{"formula": "Pt2SeS3", "sg": "C2/m", "xc": "r²SCAN+rVV10 shifted to the HSE06 gap", "direct-transition absorption coefficient α(589 nm) [per μm]": 7.1}
{"formula": "A-type O3Y2", "sg": "P-3m1", "case": "La_Y defect, Δμ at the growth limit of lowest defect ΔHf", "xc": "r²SCAN with HSE06 band edges", "defect formation energy at the valence band maximum (q = +1) [eV]": -0.20, "defect formation energy at the valence band maximum (q = 0) [eV]": 0.33, "defect formation energy at the valence band maximum (q = -1) [eV]": 5.80, "defect formation energy at the valence band maximum (q = -2) [eV]": 11.33}
{"formula": "In0.4375Al0.4375Ga0.125P/GaAs heterojunction, strained to AlP0.75Sb0.25 (110)", "xc": "HSE06+SOC", "conduction band offset (GaAs relative to In0.4375Al0.4375Ga0.125P) [eV]": -0.194}
{"formula": "Ba2Cu2Rh", "sg": "R-3m", "xc": "r²SCAN+rVV10", "electron population outside the atomic regions per formula unit": 0.22}
{"formula": "Nb2O2(SO4)3", "sg": "Pna21", "case": "Cl on O's site, site 4a at 0.12 0.65 0.23", "xc": "r²SCAN with HSE06 band edges", "transition level ε(1+/0) measured down from the CBM [eV]": 1.13}
{"formula": "NbNiPtTa", "sg": "P4mm", "xc": "r2SCAN meta-GGA", "zz component of the Pt electric-field-gradient tensor in its principal axis system [×10²¹ V/m²]": -17.7, "electric field gradient asymmetry η at the platinum nucleus": 0.00}
{"formula": "low-temperature libethenite (Cu2HO5P)", "case": "300 K", "xc": "r2SCAN meta-GGA", "four-phonon scattering as a percentage of all scattering of heat-carrying phonons": 11, "percentage of κ_lat carried by phonon coherences": 38}
{"formula": "AuHf2Rh2", "sg": "P4/mbm", "case": "197Au Mössbauer effect", "xc": "r2SCAN meta-GGA", "QS(Au) [mm/s]": 3.65, "zz component of the Au electric-field-gradient tensor in its principal axis system [×10²¹ V/m²]": 34.4, "electric field gradient asymmetry η at the gold nucleus": 0.00}